DFT results

## first intermediate of Ga–Sb bond scission in Ga(OH)2(H2O)-SbH2 (GaSb cluster model) by HBr in water, 3 further explicit waters, etchant at 1 mol/L, its parts already together, a path on which the metal first binds the new group; at this point: with the bond whole and a new group other than water on the metal
ωB97M-V/SMD//B3LYP-D4 results
Wiberg bond order between the central Ga and the leaving Sb: 0.99
IAO partial charge of the central Ga: 0.76 e
IAO partial charge of the leaving antimony atom: 0.17 e
Ga-Br Wiberg bond order (new bond): 0.83